Task: estimate the r²SCAN result for Ag at the Σ5 (310)[001] symmetric tilt grain boundary in fcc Ir (most stable site, one solute atom per 0.94 nm²).
Answer: d_min(Ag-Ir) at the Ag solute 2.75 Å, q_Bader of the Ag solute 0.26 e and atomic volume of the Ag solute (Voronoi) 17.7 Å^3